Computed values

HSE06 gives tetragonal Cs2UO4 (cesium monouranate) in No. 139 a calculated Eg of 3.67 eV.